{"compound": "O-covered Mo(110) (0.50 ML, threefold sites, 2×1)", "system": "Hf atom (in C9H24HfN3; bonded to 3 N, and to 2 O of the surface) of reacted Hf(NEtMe)4 (split into C9H24HfN3 (on Mo and O) and C3H8N (on Mo)), areal coverage of 0.55 per square nanometer", "method": "PBEsol ΔSCF on r²SCAN+rVV10 geometries", "remark": "not checked against measurements; other products may be lower; less sure for a transition metal in a compound", "core-level Hf 4f7/2 binding-energy shift (relative to Hf bonded to 4 N in gaseous Hf(NEtMe)4, after adding the adsorbate-free surface's work function) [eV]": 0.60}
{"compound": "rhombohedral Bi2Se3", "space_group": "R-3m", "system": "interstitial Ag, with the pure elements as reservoirs", "method": "rev-vdW-DF2 with HSE06 band edges", "remark": "a lower state may be missing; not checked against measurements", "formation energy (EF = Eg/2) [eV]": 0.20, "stable charge state q at midgap EF [e]": 1}
{"compound": "an O vacancy with added H and Cl near the interface of SiO2 on Si(001) (model 2)", "system": "0.8 Å into the Si from interface 1", "method": "DFT-HSE06", "remark": "one site in one model; a metastable level; this method missed its lab check", "+2/+1 CTL with respect to the VBM of Si [eV]": 0.22}
{"compound": "a-In-Zn-O (cation ratio In:Zn = 2:1)", "system": "Zn atom (bonded to 5 O; 3.82 Å from the defect) at an O vacancy (charge 0; the missing O was bonded to 3 In and 1 Zn; nearest metals Zn at 1.8 Å, In at 1.8 Å, In at 2.5 Å, In at 2.7 Å and Zn at 3.8 Å)", "method": "LAK on r²SCAN geometries", "remark": "such values missed their lab check; a learned potential made the glass", "C_Q (e²qQ/h) of ⁶⁷Zn [MHz]": -18.8}
{"compound": "Ir(111), with a quarter layer of O in fcc hollows (2×2)", "system": "surface Ir atom (bonded to 9 Ir, and to S of the adsorbate; 1.1 Å below the adsorbate-free surface's top heavy atom) beside reacted SOCl2 (split into ClOS (on Ir and O) and Cl (on Ir)), coverage 0.98 per nm²", "method": "r²SCAN on r²SCAN+rVV10 geometries", "remark": "other products may be lower", "Ir Bader charge (ground state) [e]": -0.01, "q_Bader(Ir) with the core hole (hole charge included) [e]": -0.17}
{"compound": "reaction SiN(CH3)2* + H* → HN(CH3)2* + Si* on Sc/Si-terminated ScSi(010) (axes c < a < b)", "method": "rev-vdW-DF2", "remark": "a lower path, on which other bonds change too, may exist", "N-Si separation at the saddle point for the dissociating bond [Å]": 1.97, "N-H separation at the saddle point for the nascent bond [Å]": 1.41, "transition-state imaginary-mode wavenumber with immobile slab atoms, sign dropped [cm⁻¹]": 1278, "net adsorbate charge at the transition state from Bader analysis [e]": -0.88, "zero-point energy correction to the forward activation energy [eV]": -0.03}
{"compound": "BaTiO3/BaZrO3 superlattice (perovskite structure, (001) orientation)", "system": "1 and 1 cation planes in turn, stress-free, space group Amm2, pseudocubic axes a ≤ b", "method": "r²SCAN+rVV10", "remark": "not checked against measurements; the cell is polar, so this may be a frozen ferroelectric's response", "ionic polarisation (point-charge model, formal valences) [μC cm⁻²]": 18.6}
{"compound": "clean monoclinic HfO2(001) surface", "system": "surface Hf atom (bonded to 6 O, and to F of the adsorbate; 1.2 Å below the adsorbate-free surface's top heavy atom) beside reacted NF3 (split into N (on O) and 3 × F (on Hf)), areal coverage of 0.95 per square nanometer", "method": "HSE06 ΔSCF on r²SCAN+rVV10 geometries", "remark": "its lab check passed, but had no case like this; the surface is metastable, as it has a lower form; other products may be lower; less sure for a transition metal in a compound", "XPS chemical shift of Hf 4f7/2 from the substrate component [eV]": 0.12}
{"compound": "reaction RuCp2* → Ru(cyclo[CCHCHCHCH])(Cp)* + H* on Ru(0001) precovered with 3.8 CO per nm²", "system": "simulation cell of 1.59 nm² in the surface plane", "method": "harmonic transition-state theory on r²SCAN+rVV10//rev-vdW-DF2", "remark": "the same calculation in rev-vdW-DF2 missed its lab check on clean surfaces' barriers; may be too fast, as any rise to the separated fragments isn't counted", "log10 kf(200 °C) in s⁻¹": 10.4, "log10 kf(300 °C) in s⁻¹": 10.9, "log10 kf(400 °C) in s⁻¹": 11.2}
{"compound": "ZrB2 (zirconium boride)", "space_group": "P6/mmm", "system": "migration of the Au interstitial", "method": "DFT-r2SCAN", "remark": "not checked against measurements; a lower path may be missing", "activation energy for migration within the (001) plane [eV]": 4.91, "upper limit on the migration energy for diffusion in all three dimensions [eV]": 5.13, "direct interstitial hopping barrier (no intermediate substitutional configuration) [eV]": 0.37}
{"compound": "a-SiO2/a-InGaZnO4 stack (model 2)", "system": "O atom (bonded to 1 H at 0.96 Å, 1 Ga at 2.05 Å and 1 In at 2.07 Å; bonded to the added H; 0.9 Å into the amorphous InGaZnO4 from the interface) at interstitial H (charge +1; 0.6 Å into the amorphous InGaZnO4 from the interface) in a stack", "method": "PBEsol ΔSCF on HSE06 geometries", "remark": "atoms' shifts narrowly missed their lab check; one small model of the interface; atoms move off their sites", "O 1s binding energy shift relative to the average inside the defect-free amorphous InGaZnO4 [eV]": 1.58, "O 1s core-level shift in the initial-state approximation, relative to the average for atoms inside the amorphous InGaZnO4 in the absence of the defect [eV]": 0.79, "ΔBE(O 1s), final-state component, w.r.t. avg. BE inside defect-free a-InGaZnO4 [eV]": 0.79}
{"compound": "gaseous ReOF", "system": "name: fluorooxorhenium", "method": "binary-encounter-Bethe (BEB) theory on G0W0 levels//ωB97X-D3(BJ)", "remark": "not checked against measurements", "maximum total electron-impact ionization cross section [Å²]": 8.01, "electron energy at the peak of the ionisation cross section [eV]": 86}
{"compound": "luzonite Ga3AlAs4", "space_group": "P-43m", "system": "Cr on Ga's site, an ordered alloy", "method": "DFT-HSE06", "remark": "this method missed its lab check on levels", "ZPL (e⁻ capture at q = 0) [eV]": 0.99, "reorganisation energy λ for electron capture by a centre of charge 0 [eV]": 0.15, "average phonon energy for electron capture in charge state 0 [meV]": 26, "lower bound on the Huang–Rhys factor S for electron capture in charge state 0": 5.9, "classical CC-diagram barrier to nonradiative electron trapping by a defect of charge 0 [eV]": 1.18, "photoluminescence peak energy for radiative recombination of a conduction-band electron with the defect in charge state 0 [eV]": 0.84}
{"compound": "Hf", "space_group": "P6_3/mmc", "system": "Ir_i", "method": "PBEsol on r²SCAN geometries", "remark": "not checked against measurements", "E_sol(Ir) vs. bulk Ir [eV]": 1.18}
{"compound": "rearranged NH2/NH-functionalized a-Si3N4 surface", "system": "one impact of a neutral 25 eV H atom, θi = 0°, aimed at a spot 0.1 Å from the highest-lying Si atom, trajectory line 0.60 Å from H lying 0.7 Å above the top and 0.66 Å from N lying at the top, T = 0 K, depth counted down from the host's highest atom, negative above it", "method": "r²SCAN molecular dynamics", "remark": "one trajectory, not a mean; a learned potential made the glass", "projectile depth in the 0.1 fs snapshot [Å]": -3.49, "projectile depth in the 1 fs snapshot [Å]": -2.86, "projectile depth in the 2 fs snapshot [Å]": -2.23, "projectile depth in the 2.9 fs snapshot [Å]": -1.60, "projectile depth in the 3.8 fs snapshot [Å]": -0.98, "projectile depth in the 4.8 fs snapshot [Å]": -0.36}
{"compound": "the reactant complex of the gas-phase protolysis RuF5 + HN(CH3)2 → Ru(N(CH3)2)F4 + HF", "system": "quartet", "method": "r²SCAN-D4//ωB97X-D3(BJ)", "remark": "not checked against measurements", "relative enthalpy ΔH at 298 K (isolated reactants taken as zero) [kJ mol⁻¹]": -248.1}
{"compound": "Ga2O3 bulk", "space_group": "C2/m", "system": "etch reaction 1/2 Ga2O3(s) + 3 HCl(g) + 2 THF(g) → GaCl3(THF)2(g) + 1.5 H2O(g)", "method": "HSE06-D3(BJ)//r²SCAN+rVV10", "remark": "only r2SCAN+rVV10 has a lab check's verdict", "ΔE_rxn per atom removed (overall reaction) [eV]": -1.73}
{"compound": "TiC (titanium carbide)", "space_group": "Fm-3m", "system": "vacancy-assisted La migration, Ti-substitutional, in a pair with V_Ti, rich limits at Δμi = 0 or zero vacancy formation energy, whichever is reached first, without other compounds", "method": "optB86b-vdW on r²SCAN geometries", "remark": "the same calculation in r2SCAN missed its lab check; a lower path may be missing; diffusion in real samples may be far faster", "diffusion activation energy at the equilibrium vacancy concentration under Ti-rich conditions [eV]": 6.91, "diffusion activation energy at the equilibrium vacancy concentration under C-rich conditions [eV]": 6.04}
{"compound": "Si DB backed by three O atoms near the Si0.5Ge0.5(001)/SiO2 interface, Si0.5Ge0.5 strained to Si", "system": "3.6 Å into the amorphous SiO2 from interface 2, total charge 0, reaction: Si-H + H2O → Si-OH + H2", "method": "r²SCAN + transition-state theory with a kT/h prefactor", "remark": "one path at one site in one model; an end point may not be fully relaxed; not checked against measurements", "log10 of the ZPE-corrected forward rate constant in s⁻¹ at 125 °C": -4.3, "log10 of the ZPE-corrected forward rate constant in s⁻¹ at 400 °C": 3.0}
{"compound": "monoclinic ZrO2", "space_group": "P2_1/c", "system": "(Ti_Zr–Sr_Zr) defect complex, global-minimum configuration found for each charge state", "method": "DFT-HSE06", "remark": "the pair may not be bound; the supercell may bias an open shell's anisotropy; not checked against measurements", "minimum eigenvalue of the elastic dipole tensor P(q = -3), electron chemical potential at the VBM (positive for a defect that expands the host) [eV]": 8.7, "P2 (principal elastic dipole components ordered P1 ≤ P2 ≤ P3, positive = expansive), q = -3, EF = E_VBM [eV]": 12.4, "most positive principal value of the elastic dipole tensor for charge state -3, Fermi level pinned at the VBM (positive for an expansive defect) [eV]": 29.8}
{"compound": "near-interfacial V_O defect with one N atom added, a-ZrO2 on a-SiO2", "system": "0.3 Å deep in a-ZrO2, measured from interface 1", "method": "DFT-HSE06", "remark": "one site in one model; a metastable level; this method missed its lab check", "(+1/0) charge transition level above the a-ZrO2 VBM [eV]": 1.84, "(0/-1) charge transition level above the a-ZrO2 VBM [eV]": 1.69}
{"compound": "tetragonal MoB", "method": "LAK", "remark": "not checked against measurements", "total Fermi surface area, summed over both spins [Å⁻²]": 29.4, "average Fermi velocity [×10⁵ m/s]": 6.65, "electronic density of states at the Fermi energy, N(EF) [states/(eV atom)]": 0.304}
{"compound": "Si–N bond cleavage by aqueous H2F3⁻ in the silicon nitride cluster model Si(NH2)2(OH)-NH2", "system": "1 M etchant, 3 more waters treated explicitly, associative channel, distinct from the lowest-lying path found", "method": "r²SCAN-D4/SMD//B3LYP-D4", "remark": "this method missed its lab check; ωB97M-V's Si-N barriers are far below those from measured etch rates", "ΔG‡ at 25 °C (maximum rise in G from the reactants or any prior minimum) [kJ mol⁻¹]": 33.5}
{"compound": "SiCl3I* on Si-terminated Mo5Si3(110)", "method": "detailed balance with unit sticking on rev-vdW-DF2", "remark": "this method missed its lab check on binding energies", "common logarithm of the desorption rate coefficient k_des in s⁻¹ at 200 °C": 10.3, "common logarithm of the desorption rate coefficient k_des in s⁻¹ at 300 °C": 11.3, "common logarithm of the desorption rate coefficient k_des in s⁻¹ at 400 °C": 12.0}